First-principles data

crystal	system	method	remark	result
monoclinic HfO$_{2}$	(In$_{Hf}$ + In$_{Hf}$) complex, charge -1, spin 1/2, about C1 symmetry, nucleus: O with 1 Hf at 2.12 Å and 2 In at 2.19 to 2.27 Å, with the most spin	r2SCAN on HSE06 geometries	this charge is never the stable one; in a test radical the isotropic part was over 25% off the all-electron value	isotropic part of the ¹⁷O hyperfine tensor -87.4 MHz; ¹⁷O anisotropic hfi parameter (A∥ − a)/2 -112 MHz
reaction Ni(dmap)2* → Ni(CH3N(CH3)CH2C(CH3)O)(dmap)* + H* on Ni/Si-terminated NiSi(111) precovered with 2.6 N(CH3)2 per nm²	1.54 nm² cell, dmap: 1-dimethylamino-2-propoxide	rev-vdW-DF2	the layer rearranges into a higher form than its reference, and a lower one may exist; a lower path, on which other bonds change too, may exist	C-H bond length in the transition state (breaking bond) 2.98 Å; transition-state imaginary-mode wavenumber with immobile slab atoms, sign dropped 243 1/cm; net adsorbate charge at the transition state from Bader analysis -1.82 e; ZPE correction to E$_{a}$,fwd -0.20 eV
reaction Ru(cyclo[CH2CHCHCHCHCH])(PhEt)* → Ru(PhEt)* + cyclo[CH2CHCHCHCHCH]* on Ru(10-11)	PhEt: ethylbenzene	optB88-vdW//rev-vdW-DF2	the same calculation in rev-vdW-DF2 missed its lab check; an adsorbate's ring lies on the surface, and has nearly left its metal; the saddle is mainly another motion than the bond's breaking	reaction barrier measured from the adsorbed reactant 0.29 eV
removal of the CH$_{3}$N(CH$_{2}$)CH$_{2}$CH(CH$_{3}$)O ligand from adsorbed Ni(CH$_{3}$N(CH$_{2}$)CH$_{2}$CH(CH$_{3}$)O) on Ni(111) to form Ni* + CH$_{3}$N(CH$_{2}$)CH$_{2}$CH(CH$_{3}$)O*	-	rev-vdW-DF2	this method puts whole depositions too far uphill	reaction energy relative to isolated adsorbed species, without coadsorbate interactions 0.32 eV
the gas-phase dissociative ionization e⁻ + Sc(iPr)Cl2 → Sc(iPr)Cl + Cl⁺ + 2 e⁻	-	ωB97M-V//ωB97X-D3(BJ)	not checked against measurements	0 K thermochemical limit for the reaction 18.34 eV
bare hex-La$_{2}$O$_{3}$(0001)	ordered monolayer of the phosphonic acid C10H6F17O3P (R-PO(OH)2 → RPO3H* + H*, R = 1H,1H,2H,2H-perfluorodecyl, H* on a surface anion), coverage 3.74 molecules nm⁻², 2 per surface cell	optB88-vdW on rev-vdW-DF2 geometries	this kind of calculation missed its lab check; such changes were mostly too negative; protons moved, so the layer isn't quite the equation's product; includes a rearrangement of the surface	coating-induced vacuum level shift without band bending 1.85 eV
α-cristobalite SiO2(101) with 4.9 single silanols per nm²	band of the rock of CH3 bonded to N (mixed with the antisymmetric deformation of CH3 bonded to N; the higher in wavenumber of 2 such; 3 modes per cell) at the reacting site after the step Al-O-H* + Hf(NMe2)4 → Al-O-Hf(NMe2)3* + HNMe2 (earlier: AlMe3 monomer binds at O-H and loses Me as CH4, then H2O replaces the grafted group's Me with OH, releasing CH4 (twice)), 1.6 nm² cell	r2SCAN+rVV10	such values missed their lab check in r2SCAN+rVV10; the product may have lower forms	ν̃_harm of the band's lowest-wavenumber component 1254 1/cm; max. harmonic freq. in the band 1282 1/cm
reaction Al(CH3CH(CH2)CH3)3* → Al(CH3CH(CH2)CH3)2* + CH3CH(CH2)CH3* on Al-terminated RuAl(100) precovered with 1.2 chd per nm²	1.61 nm² cell, chd: 1,3-cyclohexadiene	harmonic transition-state theory on optB88-vdW//rev-vdW-DF2	the same calculation in rev-vdW-DF2 missed its lab check on clean surfaces' barriers; the path may rise further; any barrier to entering the layer is left out; only an estimate, as no saddle converged; may be too fast, as any rise to the separated fragments isn't counted	log10 of the probability of reaction per impinging gas molecule at 300 °C, provided the layer does not block it 0.0
perovskite SrZrO3 with 1 C for Zr in 8 formula units	stress-free, space group P1, pseudocubic axes a ≤ b ≤ c, single domain at 0 K and fixed strain	LDA	the same calculation in r2SCAN+rVV10 missed its lab check	smallest principal component of the static permittivity tensor 24.7; second-largest principal static dielectric constant 24.8; largest principal static dielectric constant 29.4
amorphous In-Ga-Zn oxide (In:Ga:Zn = 1:1:2)	Ga atom (neighbours O at 1.83, 1.86 and 1.88 Å; H at 1.61 Å; nearest metal Ga at 3.05 Å; 1.61 Å from the defect) at an O vacancy holding two H (charge 0; as two H on metals; the missing O was bonded to 1 Ga and 2 Zn; nearest metals Ga at 1.9 Å, Zn at 1.9 Å, Zn at 2.1 Å, Zn at 3.1 Å and Ga at 3.3 Å)	r2SCAN	not checked against measurements; a learned potential made the glass; with the core hole its sign may differ	Ga 1s XPS binding energy shift (initial-state approximation) referenced to the mean of all Ga sites in the defect-free film 0.36 eV; change in the atom's initial-state Ga 1s binding energy on introducing the defect 0.47 eV
Ga on As's site near the interface of Al2O3 on In0.5Ga0.5As(110)	3.1 Å into the In0.5Ga0.5As from interface 1, the upper (110) face of In0.5Ga0.5As against Al2O3, at a site bonded to 2 Ga + 2 In	TASK	one site in one model; a metastable level in HSE06; the same calculation in HSE06 missed its lab check	E$_{t}$ − E$_{v}$ (0/-1), In$_{0.5}$Ga$_{0.5}$As 0.75 eV; E$_{t}$ − E$_{v}$ (-1/-2), In$_{0.5}$Ga$_{0.5}$As 0.70 eV
gaseous SbH2(OSiMe3)	name: dihydrido(trimethylsiloxo)antimony	binary-encounter-Bethe (BEB) theory on G0W0 levels//ωB97X-D3(BJ)	not checked against measurements	k$_{iz}$ (Maxwellian, T$_{e}$ = 2 eV) 4.9e-16 m³/s; k$_{iz}$ (Maxwellian, T$_{e}$ = 3 eV) 4.2e-15 m³/s; k$_{iz}$ (Maxwellian, T$_{e}$ = 5 eV) 2.8e-14 m³/s; k$_{iz}$ (Maxwellian, T$_{e}$ = 10 eV) 1.4e-13 m³/s